According to HSE06, SrCaTeSe (P63mc) has a calculated lowest direct bandgap of 3.22 eV and a calculated band gap including spin-orbit coupling of 2.13 eV.
According to HSE06, sodium disilicate (Na2Si2O5) (Pbcm) has a calculated lowest direct bandgap of 6.42 eV.
According to HSE06, In2O5Si (Pnnm) has a calculated lowest direct bandgap of 4.03 eV, a calculated band gap including spin-orbit coupling of 3.88 eV, a volumetric mass density of 4.90 g/cm3 and a formation energy with respect to competing phases of 52 meV atom⁻¹.
According to HSE06, HfO5Sc2 (P-1) has a calculated lowest direct bandgap of 5.75 eV.
At the HSE06 level, AgTaF6 (Ia-3) shows a calculated lowest direct bandgap of 5.57 eV.
According to HSE06, Li2MgNi3O8 (R-3m) has a calculated lowest direct bandgap of 2.90 eV.
At the HSE06 level, LaSiTe3 (P2_1/c) shows a calculated lowest direct bandgap of 2.23 eV and a calculated band gap including spin-orbit coupling of 1.79 eV.
At the r2SCAN level, O7Pd2Sc2 (Fd-3m) shows a calculated lowest direct bandgap of 2.15 eV.
At the HSE06+D3 level, HgCdSO3F4 (P21) shows a calculated lowest direct bandgap of 3.09 eV, a calculated band gap including spin-orbit coupling of 2.71 eV, a volumetric mass density of 5.82 g/cm3 and a formation energy with respect to competing phases of 37 meV atom⁻¹.
In the lab, NiNb2O6 (columbite-type orthorhombic, Pbcn) shows a band gap of 2.2 eV. At the r²SCAN+U+rVV10 level, NiNb2O6 (P42/mnm) shows a calculated lowest direct bandgap of 2.72 eV and a calculated band gap including spin-orbit coupling of 2.65 eV.
According to HSE06, OsPSb (P2_1/c) has a calculated lowest direct bandgap of 1.35 eV, a calculated band gap including spin-orbit coupling of 1.05 eV, a volumetric mass density of 10.74 g/cm3 and a formation energy with respect to competing phases of 80 meV atom⁻¹.
At the HSE06 level, Co3Mg17O20 (I4/m) shows a calculated lowest direct bandgap of 4.49 eV, a volumetric mass density of 4.05 g/cm3 and a formation energy with respect to competing phases of 5 meV atom⁻¹.
According to HSE06, MnS7Y4 (Cm) has a calculated lowest direct bandgap of 2.03 eV and a calculated band gap including spin-orbit coupling of 1.82 eV.
According to HSE06, ordered GaSb0.2As0.8 (P2_1) has a calculated lowest direct bandgap of 1.28 eV and a calculated band gap including spin-orbit coupling of 1.13 eV.
At the HSE06 level, BCeN2 (R-3c) shows a calculated lowest direct bandgap of 2.12 eV and a calculated band gap including spin-orbit coupling of 1.98 eV.
At the HSE06 level, Nb3O9Rb (C2/m) shows a calculated lowest direct bandgap of 3.64 eV, a calculated band gap including spin-orbit coupling of 3.62 eV, a volumetric mass density of 4.33 g/cm3 and a formation energy with respect to competing phases of 74 meV atom⁻¹.
According to HSE06, ordered Sr0.5Ca0.5S (R-3m) has a calculated lowest direct bandgap of 4.11 eV and a calculated band gap including spin-orbit coupling of 3.38 eV.
According to HSE06, scandium tungstate (Sc2W3O12) (Ia-3d) has a calculated lowest direct bandgap of 5.79 eV.
According to HSE06, LiTlBaMg(PO4)2(SO4) (P-3) has a calculated lowest direct bandgap of 3.58 eV and a calculated band gap including spin-orbit coupling of 3.57 eV.
At the HSE06 level, AgBi2O10SbTe2 (P-1) shows a calculated lowest direct bandgap of 3.95 eV, a calculated band gap including spin-orbit coupling of 3.71 eV, a volumetric mass density of 7.42 g/cm3 and a formation energy with respect to competing phases of 50 meV atom⁻¹.
At the HSE06 level, Al2GdO6Sc (Pmc2_1) shows a calculated lowest direct bandgap of 6.38 eV.
According to HSE06, AlO3Pm (I4/mcm) (remark: 4f levels left out) has a calculated lowest direct bandgap of 4.87 eV.
At the r2SCAN level, BBa2CsO9Ta2 (Pmc2_1) shows a calculated lowest direct bandgap of 2.12 eV.
According to HSE06, Al2As4GeMg (Pmn2_1) has a calculated lowest direct bandgap of 2.08 eV and a calculated band gap including spin-orbit coupling of 1.61 eV.
At the HSE06 level, Al2As4Mg3 (P-3m1) shows a calculated lowest direct bandgap of 0.92 eV and a calculated band gap including spin-orbit coupling of 0.22 eV.
According to HSE06, Cl2P3Zn (P2) has a calculated lowest direct bandgap of 2.70 eV.
According to HSEsol, Ba12Zn11PdZr2S28 (Cm) has a calculated lowest direct bandgap of 1.63 eV, a calculated band gap including spin-orbit coupling of 1.50 eV, a volumetric mass density of 4.54 g/cm3 and a formation energy with respect to competing phases of 57 meV atom⁻¹.
According to HSE06, BeTe2Zn (P-4m2) has a calculated lowest direct bandgap of 2.79 eV.
At the HSE06 level, O2SrTl2 (R-3m) shows a calculated lowest direct bandgap of 2.74 eV, a calculated band gap including spin-orbit coupling of 2.41 eV, a volumetric mass density of 7.42 g/cm3 and a formation energy with respect to competing phases of 6 meV atom⁻¹.
At the HSE06 level, Pt2Se3Tl (P-3m1) shows a calculated lowest direct bandgap of 1.12 eV and a calculated band gap including spin-orbit coupling of 0.92 eV.
At the HSE06+D3 level, Rb2S4Se (C2) shows a calculated lowest direct bandgap of 2.42 eV, a calculated band gap including spin-orbit coupling of 2.40 eV, a volumetric mass density of 2.93 g/cm3 and a formation energy with respect to competing phases of 84 meV atom⁻¹.
According to HSE06, FLiOSr (Pnma) has a calculated lowest direct bandgap of 5.68 eV.